DFT results

WC run on AlGa₂PSb₂ [P3m1] finished: DOS within ~0.2 eV of E_F = 0.044 states/eV per atom
r2SCAN meta-GGA run on ordered Zr₀.₇₅Hf₀.₂₅Si [Pm] finished: DOS within ~0.2 eV of E_F = 0.230 states/eV per atom
DFT-LDA run on AlNi₂Nb [P4/mmm] finished: DOS within ~0.2 eV of E_F = 0.658 states/eV per atom, avg. Fermi velocity v_F = 4.401 10⁵ m/s
DFT-LDA run on V₂LaSi₂C [P4/mmm] finished: DOS within ~0.2 eV of E_F = 0.588 states/eV per atom
r2SCAN meta-GGA run on ZnCuIr₂ [P4mm] finished: DOS within ~0.2 eV of E_F = 0.685 states/eV per atom, avg. Fermi velocity v_F = 3.765 10⁵ m/s
r2SCAN+D3(BJ) run on HfSeTe [P-3m1] finished: DOS within ~0.2 eV of E_F = 0.205 states/eV per atom
DFT-LDA run on Ti2VMoN2 [Imm2], -3% uniaxial strain along [001] finished: DOS within ~0.2 eV of E_F = 0.752 states/eV per atom
HSE06 hybrid DFT run on RuNb₅ [P4/mmm] finished: DOS within ~0.2 eV of E_F = 0.677 states/eV per atom
vdW-DF-C09 run on AlCuNiTi [F-43m] finished: DOS within ~0.2 eV of E_F = 0.508 states/eV per atom, avg. Fermi velocity v_F = 3.153 10⁵ m/s, polycrystalline shear modulus in the Voigt-Reuss-Hill approximation = 70.58 GPa, aggregate Young's modulus Y (VRH) = 186.6 GPa, single-crystal elastic constant C11 = 216.8 GPa, single-crystal elastic constant C12 = 153.2 GPa
BEEF-vdW run on B2 InRh finished: DOS within ~0.2 eV of E_F = 0.649 states/eV per atom, avg. Fermi velocity v_F = 3.913 10⁵ m/s
GGA-PBEsol run on Ag₃Cu₃NbTa [P4mm] finished: DOS within ~0.2 eV of E_F = 0.369 states/eV per atom, polycrystalline shear modulus in the Voigt-Reuss-Hill approximation = 49.64 GPa, aggregate Young's modulus Y (VRH) = 135.5 GPa, single-crystal elastic constant C11 = 256.8 GPa, single-crystal elastic constant C12 = 86.86 GPa, single-crystal elastic constant C13 = 157.4 GPa
MS-B86bl run on rock-salt CdO finished: DOS within ~0.2 eV of E_F = 0.236 states/eV per atom, avg. Fermi velocity v_F = 2.200 10⁵ m/s